Calculated properties

compound & space group & case & method & remark & result \\
\hline
BiGeSb$_{3}$Te$_{7}$ & P3m1, No. 156 & -1.5% biaxial strain in the (0001) plane & SCAN & - & calculated bandgap energy 0.3 eV \\
AsGaS2Te & Imm2, #44 & - & r2SCAN & - & mass density 4.037 g/cm^3; nearest-neighbor distance averaged over all atoms 2.357 Å; lattice parameter a 7.207 Å; unit-cell edge length b 8.177 Å; length of lattice vector c 9.392 Å; avg. NN distance at the As site (4 neighbors) 2.557 Å \\
willemite-II silicon nitride & - & -1.2% uniaxial strain along [111] & MACE-MPA-0 (machine-learned potential) & - & E$_{strain}$ 2.241 meV/atom; uniaxial normal stress (compression negative) -6.174 GPa \\
Co$_{2}$O$_{7}$Sb$_{2}$ pyrochlore & - & - & PBE+U & - & calculated E$_{g}$ sampled on the k-grid (possibly larger than the full-zone gap, set to 0 when less than 0.1 eV) 0.73 eV \\
Ge$_{2}$N$_{8}$Si$_{3}$Sn & Pm, No. 6 & at 5 GPa & r2SCAN & - & calculated minimum direct band gap 3.250 eV \\
Ga$_{4}$Na & I4/mmm, No. 139 & +1% uniaxial strain along [001] & PET-OMat-S (machine-learned potential) & without LO-TO splitting & ω$_{max}$(Γ) 222 cm⁻¹ \\
Cu8O3S & P-42m & - & PBEsol & - & lattice parameter a 4.334 Å; length of lattice vector c 8.955 Å; mass density 5.809 g/cm^3; nearest-neighbor distance averaged over all atoms 1.856 Å; shortest bond length from Cu to its first coordination sphere 1.829 Å; longest Cu bond length in the first coordination shell 1.842 Å \\
strontium zinc oxide & P4/mmm, No. 123 & - & PBEsol & - & bulk modulus 116 GPa \\
MgS$_{3}$Se$_{3}$Zn$_{5}$ & P3m1, No. 156 & - & PBE & - & hole effective mass m$_{h}$* harmonically averaged over directions 0.379 mₑ \\
AlKO$_{6}$Ti$_{2}$ & P4/mmm, No. 123 & - & r2SCAN & - & cell volume per atom 11 A^3/atom \\
Ta4WTi2C7 & Cm & - & r2SCAN & - & cell volume per atom 11 A^3/atom \\
MoN$_{2}$Ru & P3m1, No. 156 & at 10 GPa & PBE+rVV10L & - & N(E) within ~0.2 eV of E$_{F}$ 0.634 states/eV per atom \\